DFT results

ZrO2 glass, reaction Zr-O + HBr → Zr-Br + H-O of one molecule with one Zr-O bond, one bond chosen as representative, 2.05 Å long, coordination 7 O at the attacked Zr and 3 Zr at the leaving O, angles to the bond at that O 98° and 140° by r2SCAN+rVV10 (remark: a learned potential made the glass; the molecule falls apart with no barrier; the attacked bond doesn't fully break) → calculated gap of the cell at Γ (in the product) 3.62 eV
short-circuited ZrN(111)/Zn0.67Mg0.33O(0001)/ZrN(111) capacitor with a wurtzite film and N-terminated electrodes, 8 cation monolayers, zigzag-chain minority-cation order, rs-ZrN epitaxially strained to the film, abrupt interfaces, single-domain state, values for the interface that P points away from by r2SCAN+rVV10 (remark: not checked against measurements; an electrode reconstructed) → areal density of contacts from the film's O to the electrode's Zr 11.0 per nm², shortest length of contacts from the film's O to the electrode's Zr 2.24 Å, mean length of contacts from the film's O to the electrode's Zr 2.29 Å, areal density of contacts from the film's Zn to the electrode's Zr 7.3 per nm², shortest length of contacts from the film's Zn to the electrode's Zr 2.96 Å, mean length of contacts from the film's Zn to the electrode's Zr 2.96 Å
corundum (Al2O3), C-Ga pair (C_Al–Ga_Al), charge +3, C1 symmetry, local vibrational mode: the highest of 3 by r²SCAN → share of the mode's kinetic energy (on the defect's C) 0.75, share of the mode's kinetic energy (on an O 1.29 Å from the defect's C) 0.15, share of the mode's kinetic energy (on an O 1.30 Å from the defect's C) 0.07, angle of the motion from the c axis (for the defect's C) 89 degrees
the reaction Ti(CH3)2Cp2* → Ti(CH3)2(Cp)* + (Cp)* on Si-terminated C54-TiSi2(111) precovered with 5.5 I per nm², 1.82 nm² cell by harmonic transition-state theory on rev-vdW-DF2 (remark: this method missed its lab check on clean surfaces' barriers; DFT didn't follow the whole path; may be too fast, as any rise to the separated fragments isn't counted) → log10 of the reaction probability per collision from the gas (300 °C, if the layer doesn't block it) -12.9
monoclinic (P21/c) HfO2 with Ti on 12.5% of the cation sites, clamped to the polar phase's (111) plane at -2% biaxial strain, in its own lowest orientation, one quasi-random Hf28Ti4O64 cell by HSE06 on r2SCAN+rVV10 geometries (remark: not checked against measurements; the monoclinic phase is strongly distorted) → calculated band gap (counting any defect levels) 4.8 eV
reaction Al(hfac)* → Al* + hfac* on Al-terminated θ-CuAl2(001) precovered with 8.2 F per nm², 1.83 nm² cell, hfac: hexafluoroacetylacetonate by rev-vdW-DF2 (remark: this method puts whole depositions too far uphill; the surface itself rearranges; the layer rearranges into a lower form than its reference; an adsorbed state may be short-lived; may include a further rebuilding of the surface) → reaction energy (each species adsorbed separately) -0.02 eV
clean Si(100)-p(2×2) with buckled dimers, surface Si atom (bonded to 3 Si, and to Cl of the adsorbate; 0.5 Å below the adsorbate-free surface's top heavy atom) beside intact adsorbed MoO2Cl2, at a coverage of 0.85/nm² by r2SCAN on r2SCAN+rVV10 geometries (remark: at best metastable, as a reacted form is lower) → Bader charge of Si (ground state) 0.09 e, Bader charge of Si (with the core hole, counting its charge) -0.75 e
W(CH3)6(ads) → W(CH2)(CH3)5(ads) + H(ads) on tetragonal WSi2(112) (Si termination, Si precoverage 14.5 nm⁻²), slab cell with a surface area of 1.24 nm² by rev-vdW-DF2 (remark: this method missed its lab check on clean surfaces' barriers; the search may have missed a lower arrangement of the layer; a lower path, on which other bonds change too, may exist; the barrier may be too low, as DFT didn't follow the whole path; it binds differently on the clean surface; the clean surface's value is doubtful) → energy of the transition state less that on the clean surface, both relative to the gas 1.27 eV
cubic Y2O3, Zr-vacancy pair (Zr_Y–Va_Y), charge -2, on the Y site with 6 O at 2.28 Å and the Y site with 6 O at 2.25 to 2.33 Å, atom: O with 1 Zr at 2.08 Å and 2 Y at 2.18 to 2.19 Å, 2.1 Å from the defect by r²SCAN → Bader charge of O (ground state) -1.39 e, change in the Bader charge of O (from the perfect crystal) 0.08 e
Na/Ga co-doped rocksalt ZnO with 4.17% Na and 4.17% Ga on the cation sites, fully relaxed, single Zn44Na2Ga2O48 SQS by r2SCAN+rVV10 → effective coordination number of Zn 5.9, mean bond length of Zn 2.125 Å, effective coordination number of Ga 6.0, mean bond length of Ga 2.015 Å, effective coordination number of Na 6.0, mean bond length of Na 2.254 Å
outward hopping of atomic F at the Cu(100) facet, 1.7 F atoms/nm² coverage, out of the favoured site 2.15 to 4.3 Å below the surface into the favoured surface site by rev-vdW-DF2 (remark: not checked against measurements; a lower route may have been missed; the saddle leads to a state with a displaced host atom) → overall barrier (without zero-point energy) 0.03 eV, zero-point correction to the barrier -0.02 eV, rate prefactor (300 °C) 8.2e+12 s⁻¹
the reaction Al(CH3)2Cl* → Al(CH3)2* + Cl* on Al/Ni-terminated NiAl(110) precovered with 12.8 Al per nm², 0.94 nm² cell by optB88-vdW//rev-vdW-DF2 (remark: the same calculation in rev-vdW-DF2 missed its lab check on clean surfaces' barriers; an adsorbed state may be short-lived; the surface itself rearranges; further bonds break past the saddle) → reverse activation barrier from the separately adsorbed products 0.15 eV
hydroxylated (-111)-oriented monoclinic HfO2 surface with 2.3 × 10¹⁴ terminal and 2.3 × 10¹⁴ bridging OH per cm², band of the C-H stretch of CH2 bonded to C and Ga (mixed with the C-H stretch of CH3 bonded to C; the higher in wavenumber of 2 such; one mode per cell) at the reacting site after the step O-H* + GaEt3 → O-GaEt2* + C2H6, 1.3 nm² per periodic cell by rev-vdW-DF2 (remark: not checked against measurements; the product may have lower forms) → infrared intensity (per cell, field normal to the surface) 0.1 km/mol
pristine Co(0001), N atom (bonded to C and N, and to Co of the surface) of intact adsorbed 1,2,4-triazole, at a coverage of 1.19/nm² by RPBE ΔSCF on r2SCAN+rVV10 geometries (remark: its lab check passed, but had no case like this) → core-level N 1s binding energy (from the Fermi level, calibrated to one measured line) 400.13 eV
amorphous 1:4:1 indium-gallium-zinc oxide, In atom (bonded to 6 O; 3.66 Å from the defect) at an O vacancy (charge 0; the missing O was bonded to 2 Ga and 1 Zn; nearest metals Ga at 1.5 Å, Ga at 1.6 Å, Zn at 2.2 Å, Zn at 3.6 Å and Zn at 3.6 Å) by HSE06 on r2SCAN geometries (remark: such values missed their lab check, which had only other elements; a learned potential made the glass) → quadrupole coupling C_Q of ¹¹⁵In -105 MHz
2-atom tantalum cluster supported on β-Si3N4(10-10) bearing 4.5 NH2 and 4.5 NH per square nanometre, no chemical reaction with the support by r2SCAN+rVV10 (remark: this method missed its lab check; may include a change of the surface itself; rests on an intact structure that is metastable against reacting with the surface; the flat form isn't level) → energy of the heaped or upright form less the flat-lying form -0.21 eV
the reaction Ir(Me-amd)(CO)2* → Ir(Me-amd)(CO)* + CO* on Ir(111) precovered with 6.2 CH3 per nm², 1.61 nm² cell, Me-amd: N,N'-dimethylacetamidinate by harmonic transition-state theory on RPBE//rev-vdW-DF2 (remark: may be too fast, as any rise to the separated fragments isn't counted; the reactant is unbound in this method, so this means little) → log10 of the forward rate constant in s⁻¹ (200 °C) 10.9, log10 of the forward rate constant in s⁻¹ (300 °C) 11.4, log10 of the forward rate constant in s⁻¹ (400 °C) 11.7
RP-phase Sr4Zr3O10, pseudomorphic (001) layer, equibiaxial strain +2%, crystal symmetry P21/c by r2SCAN+rVV10 (remark: not checked against measurements; the Ruddlesden-Popper cell can't hold tilts that may lower it) → strain energy relative to the stress-free cell 149.0 meV per formula unit, mean in-plane stress (positive if tensile) 4.9 GPa
SiH3N(CH3)2 adsorbate on Si-terminated NbSi2(10-12) bearing 9.1 Cl atoms nm⁻², slab cell with a surface area of 1.53 nm² by rev-vdW-DF2 (remark: the surface itself rearranges; an adsorbed state may be short-lived; the layer has a lower arrangement that the search missed; the search may have missed a lower arrangement of the layer; may include a further rebuilding of the surface) → net Bader charge on the adsorbate 0.04 e, work function change on adsorption -0.17 eV, highest harmonic wavenumber of the adsorbate 3006 cm-1
zinc-blende GaAs, S-H pair (S_As–H_i), spin state with total moment 0 μB for defect charge +2 and 1 μB for defect charge +1, metastable form of the defect at charge +1 by HSE06 + one-dimensional multiphonon theory (remark: one charge is never the lowest (negative U); the pair isn't bound at some charges; from an extrapolated curve; such values missed their lab check badly, and real capture can be far faster) → direct multiphonon capture cross-section at 300 K (electron capture at charge +2) 3e-13 cm², direct multiphonon capture cross-section at 150 K (electron capture at charge +2) 5.9e-13 cm², direct multiphonon capture cross-section at 450 K (electron capture at charge +2) 1.9e-13 cm², direct multiphonon capture coefficient at 300 K (electron capture at charge +2) 1.4e-05 cm³/s, activation energy of the capture cross-section near 300 K (electron capture at charge +2) -0.03 eV
rock-salt MgO, Y substitutional on Mg (Y_Mg), q = +1 by PBEsol (partly with r2SCAN force constants) + T-matrix (remark: not checked against measurements; the defect's scattering is probably a little low; a charged defect's resonance can depend on the cell's size) → lowest resonant phonon-scattering frequency (sharp or broad, from the scattering phase shifts) 5.4 THz
germanium (001) (clean, 2x1 reconstruction), band of the Ge-H stretch of GeH bonded to three Ge (one mode per cell) at the reacting site after the step PH3(g) → PH2* + H* (at the two atoms of one dimer (bare Ge and bare Ge)), 2.6 nm² per periodic cell by GGA-PBEsol (remark: not checked against measurements; the product may have lower forms) → infrared intensity (per cell, field normal to the surface) 17 km/mol
amorphous In-Ga mixed oxide with a molar In-to-Ga ratio of 2:1, 14 non-hydroxyl O atoms (those within 4 Å of the defect) at interstitial H (charge -1; as a hydroxyl; nearest metals Ga at 2.3 Å, In at 2.4 Å, In at 2.5 Å, In at 2.7 Å and In at 2.8 Å) by r²SCAN (remark: not checked against measurements; a learned potential made the glass; it may ionize in a larger cell; metals trap two of the electrons, and in HSE06 such forms are almost never as stable as charge +1; without the cell's charged background, about 0.2 eV higher per unit of positive charge) → mean initial-state O 1s binding-energy shift (relative to the same atoms without the defect) 0.03 eV
a 5-atom Mn cluster on bare θ-TaN(0001), ending in Ta, lowest heaped or upright form by GGA-PBEsol (remark: the heaped form may be barely stable, or a saddle) → shortest Mn-Mn distance within the cluster 2.21 Å, shortest distance to a surface Ta atom 2.39 Å, net Bader charge on the cluster -0.75 e, net Hirshfeld spin moment on the cluster 1.2 μB, adhesion energy against the free cluster frozen in this shape (positive if bound) 11.82 eV
heavily Sb-doped diamond (Fd-3m, doping concentration 2.8 × 10²¹ cm⁻³, 1.56% of C lattice sites), periodic charge-neutral doping, pristine r2SCAN lattice constants by r²SCAN → mean linear lattice strain if the cell were freed 1.713 %, linear lattice strain per dopant density 6.18 Å³
amorphous In-Ga oxide (In:Ga = 1:2), O atom (bonded to 1 In and 2 Ga; 3.10 Å from the defect) (the higher in coupling of 2 such) at an O vacancy (charge 0; the missing O was bonded to 2 In and 1 Ga; nearest metals Ga at 1.4 Å, In at 2.1 Å, In at 2.5 Å, Ga at 2.9 Å and Ga at 3.3 Å) by r²SCAN (remark: such values missed their lab check; a learned potential made the glass) → quadrupole coupling C_Q of ¹⁷O 4.26 MHz, field-gradient asymmetry η 0.72
wurtzite AlN(0001) thin film sandwiched between TaC(110) electrodes under short-circuit conditions, film: 8 cation layers, single domain, electrodes: cubic (B1) TaC strained to film, interfaces: abrupt by PBEsol on r2SCAN+rVV10 geometries (remark: the same calculation in r2SCAN+rVV10 missed its lab check; an electrode reconstructed; includes any change in the interface's bonding) → change in the electron barrier on polarization switching (pointing away from the electrode minus toward it) 0.09 eV
C (space group Fd-3m), interstitial Li at the Lomer edge dislocation, Burgers vector 1/2⟨110⟩, line along ⟨110⟩, glide plane (001), core structure: 5/7 ring, one defect per 10.1 Å of line by r²SCAN (remark: the crystal between the cell's cores is strongly sheared) → distance from Li to its nearest atom (at the core, charge 0) 1.79 Å, Löwdin charge of Li (at the core, charge 0) 0.79 e, Hirshfeld moment of Li (at the core, charge 0) 0.02 μB, distance of its best site from the core's centre (charge 0) 0.4 Å, excess Voronoi volume of its best site in the clean core (charge 0) 15.4 %
C solute at the Σ17 (530)[001] symmetrical tilt GB in bcc W, 1 solute atom per 0.88 nm² by GGA-PBEsol (remark: only its sign in r2SCAN was checked against measurements) → Rice-Wang change in the work of separation per solute atom (negative if embrittling) (solute at its most stable site on either fracture surface) -0.57 eV
the reaction MoO2Br2* → MoOBr2* + O* on Si-terminated tetragonal MoSi2(112) precovered with 6.5 Br per nm², 1.24 nm² cell by r2SCAN+rVV10//rev-vdW-DF2 (remark: the same calculation in rev-vdW-DF2 missed its lab check on clean surfaces' barriers; the layer has a lower arrangement that the search missed; the saddle has no imaginary mode on a rigid slab; the surface itself rearranges) → energy of the transition state relative to the gas-phase reactant -1.06 eV, energy of the transition state less that on the clean surface, both relative to the gas 2.26 eV
rutile TiO2, vacant Ti site (Va_Ti), spin state with total moment 0 μB for defect charge -2 and 1 μB for defect charge -3, metastable form of the defect at charge -3 by HSE (remark: one charge is never the lowest (negative U); an unsure charge correction; depends on the cell's size; the host also self-traps holes; such barriers missed their lab check, and real ones can be far lower) → classical capture barrier from the configuration-coordinate curves (hole capture at charge -3) 1.35 eV
Al (space group Fm-3m), Ag diffusion via vacancies, Al-site substitutional–vacancy pair, vacancy also on the Al site by r²SCAN → magnetic moment of Ag (at the transition state) 0 μB, relaxation volume (at the transition state) 1.1 Å³, shortest Ag-Al distance (at the transition state) 2.57 Å